Calculated properties

When Be-doped wurtzite Zn₀.₆₇Mg₀.₃₃O with Be on 8.33% of cation sites (stress-free, one quasi-random Zn28Mg16Be4O48 cell) is calculated with DFT (LDA) (remark: not checked against measurements), the thickness-extensional coupling factor squared, k_t² is 12.0 %.
When gaseous Pd(acac) (name: (acetylacetonato)palladium) is calculated with ωB97M-V//ωB97X-D3(BJ) (remark: not checked against measurements), the ionization energy (adiabatic) is 7.66 eV, the EA_vert is 0.42 eV, the adiabatic electron affinity E_ea is 0.83 eV and the VDE (anion) is 1.38 eV.
We ran RPBE on Ni-vacancy-assisted migration of Ni-site Sn in B31 NiSi (path: the lowest for long-range travel along one line) (remark: not checked against measurements) and found that its migration barrier is 2.15 eV.
When the step from cyclo[C(CHC)CCCHCHCH]* and O* (initial state) to cyclo[C(CC)CCCHCHCH]* and OH* (final state) on the Mo(321) facet is calculated with rev-vdW-DF2 (remark: this method missed its lab check), the activation energy relative to the separately adsorbed reactants is 1.82 eV.
We ran harmonic transition-state theory on optB88-vdW//rev-vdW-DF2 on the reaction cyclo[C(CH(CH3)2)CH(O)CHC(CH3)CHCH]* → cymene* + O* on Ru(0001) (cymene: p-cymene) (remark: the same calculation in rev-vdW-DF2 missed its lab check on barriers) and found that its log10 of the rate constant of the forward reaction in s⁻¹ at 200 °C is 7.7, its log10 of the rate constant of the forward reaction in s⁻¹ at 300 °C is 8.7, its log10 of the rate constant of the forward reaction in s⁻¹ at 400 °C is 9.4 and its log10 k_b (s⁻¹ per site, unit coverages) at 300 °C is -4.5.
When Al(CH3)Cp adsorbed on Al/Rh-terminated RhAl(110) is calculated with rev-vdW-DF2 (remark: this method missed its lab check), the formation energy relative to Al(s), CH₄(g) and H₂(g) is 3.91 eV.
When Ti on Si's site in β-Si3N4 (P63/m) (neutral) is calculated with r²SCAN + T-matrix (remark: not checked against measurements; this method makes the pure crystal's conductivity far too high), the frequency of resonant phonon scattering is 5.4 THz.
We ran harmonic transition-state theory on r²SCAN+rVV10//rev-vdW-DF2 on Al(CH₃)₃* + ScBr₃* → Al(CH₃)₃Br* + ScBr₂* on Al₃Sc(111) (Al/Sc termination) (remark: the same calculation in rev-vdW-DF2 missed its lab check on barriers; the saddle is only one stage's, and another may be higher; DFT didn't follow the whole path) and found that its log₁₀(k_1/s⁻¹), forward step, per site with θ = 1 for each adsorbed reactant, T = 200 °C is 1.8, its log₁₀(k_1/s⁻¹), forward step, per site with θ = 1 for each adsorbed reactant, T = 300 °C is 4.0 and its log₁₀(k_1/s⁻¹), forward step, per site with θ = 1 for each adsorbed reactant, T = 400 °C is 5.6.
When interstitial F in Pb2ZrTiO6 (R3m) is calculated with DFT-HSE06, the r_min(F–Ti), charge state q = -1 is 2.17 Å.
We ran DFT-r2SCAN on V_OH defect (one H inside an O vacancy) in a-In-Ga-Zn-O with In:Ga:Zn = 4:1:1 (charge +1, with H bonded to In at 1.94 Å, In at 2.01 Å, and 2.73 Å from the nearest O) (remark: a learned potential made the glass; this method's wavenumbers just missed their lab check) and found that its maximum harmonic vibrational wavenumber of H is 1185 cm^-1 and its Bader net charge on hydrogen is -0.48 e.
When Ca on Hf's site in HfO2 (P42/nmc) is calculated with r²SCAN with HSE06 band edges (remark: a further charge may be stable), the highest stable charge state is 0.00 e and the q_min (lowest stable charge state) is -2 e.
When the F-loss channel forming MoOF⁻ in DEA to gaseous MoOF₂ is calculated with r²SCAN-D4//ωB97X-D3(BJ) (remark: not checked against measurements), the thermodynamic threshold (T = 0 K) is 4.52 eV.
We ran r²SCAN on HSE06 geometries on a defect pair of the C interstitial and the N interstitial in diamond cubic Si (#227) (charge 0, spin 1/2, about Cs symmetry, nucleus: N with 3 Si at 1.72 to 1.77 Å, part of the defect, 2.56 Å from the atom with the most spin) (remark: in a test radical the isotropic part was over 25% off the all-electron value) and found that its ¹⁴N isotropic hyperfine coupling constant is -1.03 MHz and its ¹⁴N anisotropic hyperfine constant b (A∥ = a + 2b) is 0.20 MHz.
When thermal ALD of RhSi on Si-terminated MnP-type RhSi(011) (axes b < a < c) from Rh(acac)(CO)2, then Si3H8 (doses: 10 Pa for 2 s then 100 Pa for 10 s, with 5 s purges, acac: acetylacetonate) is calculated with a mean-field microkinetic model on RPBE//rev-vdW-DF2 (worse than guessing on published processes) (remark: this model missed its lab check; growth from the precursor alone may be false; the precursor already loosens a ligand as it lands; the model has no sink for the precursor's carbon, so any that stays limits growth; saturation is unsure, as dense layers rebuild the surface; no growth of RhSi, with solid SiO2 favoured; that may be false, as this functional puts deposition too far uphill; not yet steady), the net Rh loading per cycle at T = 100 °C is 0.016 atoms/nm², the net Si loading per cycle at T = 100 °C is 0.016 atoms/nm², the net Rh loading per cycle at T = 200 °C is 0.00 atoms/nm² and the net Si loading per cycle at T = 200 °C is 0.018 atoms/nm².
When the O-site F dopant in a-InGaZnO₄ (270 K/ps quench) (Fermi level at the conduction band minimum, against ½F2 and ½O2) is calculated with HSE06 (relaxed in HSE06) (remark: a learned potential made the glass; not checked against measurements; some of its traps are shallow in r2SCAN, and may ionise in a larger cell), the σ of the defect formation energy E^f over all sampled sites for q = -1 is 0.44 eV.
When the gas-phase dissociation PH(NMe2) → P(NMe2) + H is calculated with ωB97M-V//ωB97X-D3(BJ) (remark: not checked against measurements), the bond cleavage energy at 0 K is 3.10 eV.
We ran DFT-r2SCAN on a Zn atom (bonded to 4 O; to 5 O without the defect; 3.65 Å from the defect) at an O vacancy (charge 0; the missing O was bonded to 2 Ga and 1 Zn; nearest metals Ga at 1.5 Å, Ga at 1.8 Å, Zn at 2.7 Å, Ga at 3.4 Å and Zn at 3.5 Å) in amorphous In-Ga-Zn-O (In:Ga:Zn = 1:3:2) (remark: not checked against measurements; a learned potential made the glass; with the core hole its sign may differ) and found that its Zn 1s binding energy shift in the initial-state approximation, relative to the Zn mean in the pristine film is 0.29 eV and its initial-state Zn 1s core-level binding energy shift relative to the same atom in the defect-free structure is 0.26 eV.
We ran ωB97M-V/SMD//B3LYP-D4 on the second transition state in the aqueous cleavage of the Si-C bond of Si(OH)3-CH3 (a cluster model of a low-k organosilicate) by HF2⁻ (3 further explicit waters, etchant at 1 mol/L, associative path; at this point: Si-C breaks and H transfer) and found that its Si-C WBO (bond to leaving group) is 0.40, its intrinsic atomic orbital partial charge on the central silicon atom is 1.88 e and its leaving C atom charge (IAO) is -0.93 e.
We ran transition-state theory on r²SCAN+rVV10 on bis(ethylcyclopentadienyl)ruthenium adsorbed on a full inhibitor layer of butylphosphonic acid (bound by BuPO3H2 + OH* → PC4H10O3* + H2O; 4.5 per nm²), less one molecule per cell, on hydroxylated monoclinic ZrO₂(1̄11) facet bearing 4.5 bridging OH groups per square nanometer (1.33 nm² cell, gas at 10 Pa) (remark: not checked against measurements; the reference layer relaxed to a lower form; with estimated vibrations) and found that its common logarithm of the fraction of sites occupied by the intact molecule at equilibrium at 250 °C, disregarding reactions is -5.9.
We ran ωB97M-V//r²SCAN+rVV10 on an inhibitor layer of (dimethylamino)dimethyl(3,3,3-trifluoropropyl)silane (bound by SiMe2(C2H4CF3)(NMe2) + H* → SiC5H10F3* + C2H7N) on methylated amorphous SiO2 (a model of SiOCH), with 2.8 Si-CH3 and 1.4 OH per nm² (1.45 nm² cell) (remark: r2SCAN+rVV10 missed its lab check on layers' densities and losses; another form might fill its gaps; one patch of a glass that a learned potential made; the slab may have a lower form) and found that its number of molecules per unit area at saturation (until sites run out or further molecules gain over 0.5 eV less than the first) is 0.7 molecules per nm².
We ran HSE06-D3(BJ)//r²SCAN+rVV10 on the reaction Zr(C2H5)* + 3 F* → Zr vacancy + ZrF3(C2H5)(g) at a top Zr atom (originally bonded to 6 F) on ZrF₄(1̄11) in the β phase (1.80 nm² cell) (remark: not checked against measurements) and found that its E_des of the etch product is 2.47 eV.
When the removal of one surface atom as CuBr(g) on initially bare Cu(111), after adsorbing 4.6 Br per nm² (0.66 nm² cell) is calculated with RPBE//r²SCAN+rVV10 (remark: not checked against measurements; an upper bound), the lowest-energy removal cost among the sites examined, any ligands taken off the surface is 2.89 eV.
We ran r²SCAN+rVV10//rev-vdW-DF2 on the reaction Ti(N(CH3)2)3(Cp)* + H* → Ti(N(CH3)2)2(Cp)* + HN(CH3)2* on Si-terminated C49-TiSi2(021) (axes a < c < b) (remark: the same calculation in rev-vdW-DF2 missed its lab check; the saddle is only one stage's, and another may be higher; DFT didn't follow the whole path) and found that its activation energy relative to the separately adsorbed reactants is 1.34 eV.
When an isolated pair of neutral Ni and Br atoms (lowest electronic state found, spin-unrestricted) is calculated with scalar-relativistic r²SCAN, the number of spin-up minus spin-down electrons with the atoms 0.25 Å apart is 1, the number of spin-up minus spin-down electrons with the atoms 0.3 Å apart is 1, the number of spin-up minus spin-down electrons with the atoms 0.35 Å apart is 1, the number of spin-up minus spin-down electrons with the atoms 0.4 Å apart is 1, the number of spin-up minus spin-down electrons with the atoms 0.45 Å apart is 5 and the number of spin-up minus spin-down electrons with the atoms 0.5 Å apart is 1.